DFT results

At the r2SCAN level, Cr2GaN MAX phase shows a compression modulus of 152 GPa.